r²SCAN gives the CaCd$_{2}$O$_{6}$ (0 1 0) surface (space group #61) a surface energy γ of 0.7 J m⁻².